{"compound": "Co2CuAl2", "space_group": "I4/mmm", "system": "(110) surface, 8.0 Å film", "method": "DFT-PBEsol", "average nearest-neighbor distance ⟨d_NN⟩ [angstrom]": 2.396, "distance between the top and bottom atomic planes of the slab [angstrom]": 6.283, "smallest interatomic separation [angstrom]": 2.321}
{"compound": "In1 La6 Sn2", "space_group": "P-62m, #189", "system": "(10-10) facet, 7.5 Å thick layer", "method": "DFT-r2SCAN", "average nearest-neighbor distance ⟨d_NN⟩ [angstrom]": 3.212, "distance between the top and bottom atomic planes of the slab [angstrom]": 6.095, "smallest interatomic separation [angstrom]": 3.141}
{"compound": "ZrCo2P2", "system": "(100) film, about 7 Å thick (on the ordered crystal's own axes), with Cu for the outermost Co", "method": "DFT-PBEsol", "average nearest-neighbor distance ⟨d_NN⟩ [angstrom]": 2.301, "thickness excluding van der Waals radii [angstrom]": 5.730, "distance from a substituted site to the nearest host atom in the film [angstrom]": 2.211}
{"compound": "As3 Cd2 K1 Zn2", "space_group": "R-3m, #166", "system": "(11-20) facet, 4.2 Å thick layer", "method": "DFT-HSE06", "average nearest-neighbor distance ⟨d_NN⟩ [angstrom]": 2.580, "distance between the top and bottom atomic planes of the slab [angstrom]": 3.035, "smallest interatomic separation [angstrom]": 2.354}
{"compound": "Ag2 As1 Ba1 Bi1", "space_group": "P4/nmm, #129", "system": "(100) facet, 9.4 Å thick layer", "method": "DFT-PBEsol", "average nearest-neighbor distance ⟨d_NN⟩ [angstrom]": 2.773, "distance between the top and bottom atomic planes of the slab [angstrom]": 7.286, "smallest interatomic separation [angstrom]": 2.531}
{"compound": "ordered Na0.8Li0.2I", "space_group": "Immm, #71", "system": "(010) facet, 12.7 Å thick layer", "method": "DFT-HSE06", "average nearest-neighbor distance ⟨d_NN⟩ [angstrom]": 3.094, "distance between the top and bottom atomic planes of the slab [angstrom]": 9.891, "smallest interatomic separation [angstrom]": 2.806}
{"compound": "Cr2 V3 W3", "system": "slab model of the (010) surface, approximately 8 Å in thickness, {110}-oriented in the parent tetragonal frame, tantalum in place of the outermost vanadium", "method": "DFT-PBEsol", "average nearest-neighbor distance ⟨d_NN⟩ [angstrom]": 2.537, "thickness excluding van der Waals radii [angstrom]": 6.755, "distance from a substituted site to the nearest host atom in the film [angstrom]": 2.605}
{"compound": "Ag2 Sr1 Te2", "space_group": "P-3m1, #164", "system": "(10-11) facet, 7.1 Å thick layer", "method": "DFT-HSE06", "average nearest-neighbor distance ⟨d_NN⟩ [angstrom]": 2.885, "distance between the top and bottom atomic planes of the slab [angstrom]": 4.425, "smallest interatomic separation [angstrom]": 2.769}
{"compound": "Ge3 Se3 Sn1 Te1", "space_group": "R3m, #160", "system": "(11-20) facet, 10.1 Å thick layer", "method": "DFT-HSE06", "average nearest-neighbor distance ⟨d_NN⟩ [angstrom]": 2.566, "distance between the top and bottom atomic planes of the slab [angstrom]": 8.557, "smallest interatomic separation [angstrom]": 2.400}
{"compound": "Ni9 W4", "space_group": "R-3m, #166", "system": "(10-11) facet, 3.9 Å thick layer", "method": "DFT-r2SCAN", "average nearest-neighbor distance ⟨d_NN⟩ [angstrom]": 2.388, "distance between the top and bottom atomic planes of the slab [angstrom]": 3.174, "smallest interatomic separation [angstrom]": 2.310}
{"compound": "As2 Nb3 P2 Ta1", "space_group": "Cm, #8", "system": "(010) facet, 6.8 Å thick layer", "method": "DFT-r2SCAN", "average nearest-neighbor distance ⟨d_NN⟩ [angstrom]": 2.478, "distance between the top and bottom atomic planes of the slab [angstrom]": 5.554, "smallest interatomic separation [angstrom]": 2.400}
{"compound": "Hf3 In3 Ti2", "space_group": "P6_3/mcm, #193", "system": "(11-20) facet, 8.2 Å thick layer", "method": "DFT-r2SCAN", "average nearest-neighbor distance ⟨d_NN⟩ [angstrom]": 2.832, "distance between the top and bottom atomic planes of the slab [angstrom]": 7.588, "smallest interatomic separation [angstrom]": 2.651}